DFT results

Compound	Case	Method	Remark	O 1s XPS binding energy shift (initial-state approximation) referenced to the mean of all O sites in the defect-free film [eV]	Initial-state chemical shift of the O 1s XPS binding energy from the same atom's defect-free value [eV]
amorphous InGaZnO4 (cooled at 270 K/ps)	O atom (bonded to 2 In and 1 Zn; 3.61 Å from the defect) at an O vacancy holding two H (charge 0; as two H on metals; the missing O was bonded to 2 In and 1 Ga; nearest metals Ga at 1.8 Å, In at 2.3 Å, Zn at 2.8 Å, In at 2.9 Å and Zn at 3.5 Å)	r2SCAN meta-GGA	not checked against measurements; a learned potential made the glass; includes a lasting rearrangement of the glass; with the core hole its sign may differ	-0.66	-0.17